Ru (elemental ruthenium) (P6₃/mmc), jump of one solute Rh atom into a neighboring Ru vacancy, d = 2.64 Å, Δ(x, y, z) = (0.33, 0.67, 0.5) in fractional coordinates by r2SCAN + a wind-force scattering model (remark: this method missed its lab check; its sign is often wrong in transition metals) -> electromigration wind-force coefficient K, Z*_wind × ρ, with j parallel to the jump vector (negative = force in the direction of electron flow) 53 uOhm cm, wind-force parameter K = Z*w ρ for c-axis current (negative when the electron wind pushes the atom along the electron flow) 64 uOhm cm, K (Z_wind × ρ, electron wind), j ⊥ c, negative in the direction of electron flow 31 uOhm cm
Au (gold) (Fm3̄m), jump of one solute Sn atom into a neighboring Au vacancy, d = 2.92 Å, Δ(x, y, z) = (0, 0.5, 0.5) in fractional coordinates by PBEsol + a wind-force scattering model (remark: the same calculation in r2SCAN missed its lab check) -> electromigration wind-force coefficient K, Z*_wind × ρ, with j parallel to the jump vector (negative = force in the direction of electron flow) -261 uOhm cm
Al (aluminium) (Fm3̄m), jump of one solute Ag atom into a neighboring Al vacancy, d = 2.83 Å, Δ(x, y, z) = (0, 0.5, 0.5) in fractional coordinates by LAK + a wind-force scattering model (remark: the same calculation in r2SCAN missed its lab check) -> electromigration wind-force coefficient K, Z*_wind × ρ, with j parallel to the jump vector (negative = force in the direction of electron flow) -77 uOhm cm
Ta (elemental tantalum) (Im3̄m), jump of one solute Mo atom into a neighboring Ta vacancy, d = 2.86 Å, Δ(x, y, z) = (0.5, 0.5, 0.5) in fractional coordinates by RPBE + a wind-force scattering model (remark: the same calculation in r2SCAN missed its lab check; its sign is often wrong in transition metals) -> electromigration wind-force coefficient K, Z*_wind × ρ, with j parallel to the jump vector (negative = force in the direction of electron flow) 128 uOhm cm